| Compound | Theory | Remark | log10 of an upper bound on the high-pressure rate constant in s⁻¹ at 200 °C | log10 of an upper bound on the high-pressure rate constant in s⁻¹ at 300 °C | log10 of an upper bound on the high-pressure rate constant in s⁻¹ at 400 °C |
|---|---|---|---|---|---|
| the gas-phase reaction TaF4(NHMe) → TaF4 + NHMe | a collision-limit estimate on ωB97M(2)//PBE0-D3(BJ) | not checked against measurements | -24.1 | -16.6 | -11.3 |
| gas-phase reaction RhCl(CO)2 → RhCl(CO) + CO | a collision-limit estimate on PBE0-D3(BJ) | not checked against measurements; spin-orbit coupling is treated only roughly | -4.3 | -0.6 | 2.0 |